DFT results

## rhombohedral Na₂InAsI₆ [R3]
r²SCAN results
energy of formation: -0.88 eV per atom